DFT results

Compound & Symmetry & Functional & Bulk resistivity times mean free path along the axis where the product is largest [×10⁻¹⁶ Ω m²] \\
\hline
ordered Mg0.25Zn0.75Ni & P4/mmm & r2SCAN meta-GGA & 16.7 \\